Calculated properties

3C-SiC in F-43m by DFT (PBE) -> E − E(R3m) 0.48 meV atom⁻¹